Computed values

dissociation of Al(CH<sub>3</sub>CH(CH<sub>2</sub>)CH<sub>3</sub>)2(Me-amd)* into Al(CH<sub>3</sub>CH(CH<sub>2</sub>)CH<sub>3</sub>)2* and Me-amd* on Al/Ir-terminated IrAl(110), Me-amd: N,N'-dimethylacetamidinate; rev-vdW-DF2 (remark: the saddle has no imaginary mode on a rigid slab); transition-state Al–N bond length for the bond being broken: 3.56 Å; net adsorbate charge at the transition state from Bader analysis: 0.06 e; change in forward activation energy on including zero-point energy: -0.03 eV